DFT results

1T-SnSe2 in P-3m1, +4.5% shear strain between [11-20] and [1-100]
functional: DD-r2SCANH
calculated smallest direct gap: 2.102 eV
observed: unstrained SnSe2 (CdI2 type, P-3m1): smallest direct gap = 1.62 eV (single crystal, 300 K, forbidden direct transitions, optical absorption edge)